Computed values

revTPSS run on indium gallium aluminum nitride (In₃GaAl₂N₆) (P3m1, No. 156), biaxially strained by +1.5% in the (101̄0) plane, cell otherwise fixed (remark: doubtful: the gap is so narrow that the bands may be crossed or inverted) finished: calculated smallest direct gap = 0.076 eV
GW (G0W0@PBE) run on GaAl2As3 (I-4m2), +1% biaxial strain in the (001) plane finished: calculated smallest direct gap = 1.737 eV
HSE06@PBE run on cadmium selenide (P6₃mc, No. 186), in the unit cell of CdS finished: calculated smallest direct gap = 1.800 eV; vs experimental value: unstrained CdSe (P63mc): band gap = 1.74 eV (300 K)
HSE06@PBE run on Ga5AlN6 (P3m1), -1.2% biaxial strain in the (10-10) plane finished: calculated smallest direct gap = 3.309 eV
GW (G0W0@LDA) run on rock salt barium sulfide finished: calculated smallest direct gap = 3.775 eV; vs experimental value: smallest direct gap = 3.94 eV (NaCl structure, 2 K, at X)
hybrid DFT (HSE06) run on scandium aluminum nitride (ScAlN₂) (P4/mmm, No. 123), [100]–[001] shear strain: +4.5% finished: calculated smallest direct gap = 1.683 eV
PBE+D3(BJ) run on cadmium tin oxide (CdSnO₂) (P4mm, No. 99) (remark: doubtful) finished: calculated smallest direct gap = 1.145 eV
HSE03 run on lithium oxide (Pn3̄m, No. 224) finished: calculated smallest direct gap = 4.679 eV
DFT (r2SCAN) run on SnSiO4 (F-43m) finished: calculated smallest direct gap = 3.873 eV
DFT (PBE) run on Ba₂OI₂ (Ibam, No. 72), -2.25% biaxial strain parallel to (001) finished: calculated smallest direct gap = 3.230 eV
DFT (PBEsol) run on scandium gallium nitride (ScGaN₂) (R3̄m, No. 166) finished: calculated smallest direct gap = 1.215 eV
GW (G0W0@PBE) run on SnSi2O6 (C2) finished: calculated smallest direct gap = 6.343 eV